First-principles data

An O atom (of a hydroxyl; neighbours Ga at 1.87 Å (which has 5 O), In at 2.09 Å (6 O); H at 0.995 Å; 1.0 Å from the defect) at an O vacancy holding two H (charge +2; as one H on metal and a hydroxyl; the missing O was bonded to 2 In, 1 Ga and 1 Zn; nearest metals In at 2.0 Å, Zn at 2.1 Å, Ga at 2.3 Å, In at 2.8 Å and Zn at 3.2 Å) in InGaZnO4 in the amorphous phase was studied in r2SCAN ΔSCF (remark: a learned potential made the glass; without the cell's charged background, about 0.2 eV higher per unit of positive charge), where its O 1s core-level shift (CLS) from the mean O binding energy in the pristine film equals 1.55 eV.